titanium tantalum silicide TiTa3Si2 [Fmm2, no. 42], +0.5% isotropic strain within the (001) plane
functional: HSE06
calculated band gap: 0.00 eV

Lu-Sc-Zn-In compound LuScZnIn [I4/mmm, no. 139], +3% biaxial strain in (110), no Poisson relaxation
functional: PET-MAD-S 1.6 (machine-learned potential)
remark: without LO-TO splitting
highest-frequency Γ mode without LO–TO splitting: 170 cm⁻¹

Pb4SnS4Se [R-3m, no. 166]
functional: PBEsol
remark: without LO-TO splitting
highest-frequency Γ mode without LO–TO splitting: 228 cm⁻¹

lithium yttrium bismuth telluride Li2YBiTe4 [P2/m, no. 10]
functional: rev-vdW-DF2
volume: 29.4 Å³/atom

Ru-Pd compound RuPd5 [P-62m, no. 189]
functional: HSE06
remark: without LO-TO splitting
highest-frequency Γ mode without LO–TO splitting: 203 cm⁻¹

ordered PtSi0.5Ge1.5 [P3m1, no. 156]
functional: HSE03
electronic density of states near the Fermi level (within about 0.2 eV): 0.304 states/eV per atom

ordered TaZr0.5Ti0.5N2 [P3m1, no. 156]
functional: SCAN
calculated band gap: 0.00 eV

CdGa4As4Se [R3m, no. 160]
functional: PET-OMat-S+D3(BJ) (machine-learned potential)
lowest optical phonon frequency at Γ (imaginary shown as negative): 30.12 cm⁻¹